| Crystal | Symmetry | System | Method | Result |
|---|---|---|---|---|
| bismuth selenide (Bi$_{2}$Se$_{3}$) | P31c | (10$\bar{1}$0) in-plane biaxial strain of +2% | GFN1-xTB (tight binding) | energy relative to the unstrained structure 4.391 meV per atom; mean in-plane stress σ$_{∥}$ (positive = tensile) 1.299 GPa |
| W2Fe6SiGe3 | I4mm | -2.4% biaxial strain in the (001) plane | PET-OMAD-S (machine-learned potential) | energy relative to the unstrained structure 16.44 meV per atom; mean in-plane stress σ$_{∥}$ (positive = tensile) -9.668 GPa |
| Ba2TlPCl2 | P-6m2 | -1.5% uniaxial strain along [1-100] | rev-vdW-DF2 | energy relative to the unstrained structure 0.759 meV per atom; stress along the uniaxial loading direction (positive for tension) -0.455 GPa |
| ordered Mg$_{0.25}$Hg$_{0.75}$S$_{0.5}$Se$_{0.5}$ | R3m | (0001) in-plane biaxial strain of +2% | GGA-PBEsol | energy relative to the unstrained structure 5.763 meV per atom; mean in-plane stress σ$_{∥}$ (positive = tensile) 1.760 GPa |
| Cu2CdGeSe2Te2 | C2 | -2.4% biaxial strain in the (010) plane, other dimensions held | r²SCAN | energy relative to the unstrained structure 12.46 meV per atom; mean in-plane stress σ$_{∥}$ (positive = tensile) -3.277 GPa |
| Sc$_{4}$Hf$_{2}$TlIn | P4/mmm | +1.5% (001) biaxial strain, out-of-plane dimension fixed | PET-OMAD-S (machine-learned potential) | energy relative to the unstrained structure 4.212 meV per atom; mean in-plane stress σ$_{∥}$ (positive = tensile) 2.001 GPa |
| Sn4S3Te | Amm2 | +1.6% biaxial strain in the (100) plane, other dimensions held | mBEEF | energy relative to the unstrained structure 2.682 meV per atom; mean in-plane stress σ$_{∥}$ (positive = tensile) 1.021 GPa |
| TiCu2Al | Fm-3m | +1.2% biaxial strain in the (111) plane | MACE-MPA-0 (machine-learned potential) | energy relative to the unstrained structure 3.920 meV per atom; mean in-plane stress σ$_{∥}$ (positive = tensile) 3.727 GPa |
| InAu$_{2}$Sb | P4/mmm | uniaxial strain ε = +0.5% along [100] | PET-MAD-S 1.6 (machine-learned potential) | energy relative to the unstrained structure -0.048 meV per atom; stress along the uniaxial loading direction (positive for tension) -0.141 GPa |
| K$_{4}$Cd$_{4}$As$_{2}$BiSb | I4mm | -3.6% (110) biaxial strain, out-of-plane dimension fixed | GGA-PBEsol | energy relative to the unstrained structure 17.08 meV per atom; mean in-plane stress σ$_{∥}$ (positive = tensile) -2.880 GPa |
| Sc$_{2}$CoAl$_{4}$Ge$_{2}$ | I4/mmm | -3.6% (100) biaxial strain, out-of-plane dimension fixed | PET-OMat-S (machine-learned potential) | energy relative to the unstrained structure 35.93 meV per atom; mean in-plane stress σ$_{∥}$ (positive = tensile) -10.22 GPa |
| tetragonal perovskite barium titanate | - | uniaxial strain ε = +2.4% along [110] | DFT-LDA | energy relative to the unstrained structure 6.277 meV per atom; stress along the uniaxial loading direction (positive for tension) 6.816 GPa |